DFT results

[r2SCAN on r2SCAN+rVV10 geometries] a-Si2N2O, reaction Si-N + H2S → Si-SH + H-N of one molecule with one Si-N bond, single representative site, d(Si–N) = 1.73 Å, attacked Si coordination: 1 O + 3 N, leaving N coordination: 3 Si, ∠Si–N–Si = 108° and 111° to the breaking bond (remark: the same calculation in r2SCAN+rVV10 missed its lab check on reaction energies; a learned potential made the glass; the attacked bond doesn't fully break): reaction energy relative to the gas-phase molecule and the pristine glass (negative = exothermic) = 3.90 eV